First-principles data

HSE06-D3(BJ)//r2SCAN+rVV10 with a ωB97M-V cluster correction run on (0001) face of alpha-quartz SiO₂ bearing 9.7 geminal silanols per square nanometer, etch step (*O)SiF3 + PF5(g) → *OPF4 + SiF4(g) (PF5 breaking the last Si-O back bond; once the site has reacted with 1 HF), 1.44 nm² cell (remark: not checked against measurements; includes a rearrangement after desorption; other bonds change too) finished: desorption energy of the gas-phase product = -1.98 eV
HSE06-D3(BJ)//r2SCAN+rVV10 run on amorphous HfO₂ surface with an OH density of 6.7 nm⁻², reaction Mo(C6H6)2 → Mo(C6H6)* + C6H6, 1.19 nm² cell (remark: not checked against measurements; its electronic state is in doubt; one patch of a glass that a learned potential made) finished: desorption energy of the gaseous by-product = 0.65 eV
rev-vdW-DF2//r2SCAN+rVV10 run on otherwise H-covered Si(001)-2×1 with unrebonded SB steps, reaction Si2H5* + H* → SiH2* + SiH4(g) (elimination from an adsorbed fragment; the group's SiH3 leaves with the other site's H) at two neighbouring atoms of a step's edge (Si-Si2H5 and Si-H), 4.73 nm² cell (remark: not checked against measurements; includes a rearrangement after desorption) finished: desorption energy of the gaseous product = -1.16 eV
HSE06-D3(BJ)//r2SCAN+rVV10 run on Si(001) surface with a 2×1 surface unit cell and Cl termination, reaction Si2H6(g) + Cl* → SiH3* + SiH3Cl(g) (exchange with a surface group; the two bonds swap partners) at a surface Ge atom next to Si, 2.36 nm² cell (remark: not checked against measurements; includes a rearrangement after desorption) finished: desorption energy of the gaseous product = -0.06 eV
r2SCAN+rVV10 run on Mo(110) + 0.9 F nm⁻² (terrace), etch step *MoF3 + *F → MoF4(g) (the Mo is an adatom, and takes F from the terrace), 1.12 nm² cell (remark: not checked against measurements; the open-shell product is less sure; the path was followed in a higher electronic state) finished: product desorption energy = 4.18 eV